First-principles data

Cd3HgZn2S6 in Cm, monoclinic, +2.4% strain applied along the [100] axis by r²SCAN -> lattice constant a 15.36 Å, lattice constant b 4.002 Å, lattice constant c 9.579 Å, density 5.044 g/cm³, mean distance to the nearest neighbour 2.430 Å, shortest distance from S to its first shell of neighbours 2.350 Å
SnSi5 in I-4m2, tetragonal, -3.6% strain applied along the [100] axis by PBEsol -> energy relative to the unstrained cell 12.55 meV/atom, uniaxial stress, positive in tension -4.769 GPa